In₂Si₂S₃O₃ (P1, No. 1), [001] axis strained uniaxially by +2%
functional: HSE06
softest optical mode frequency at q = 0 (negative if unstable): 59.11 cm⁻¹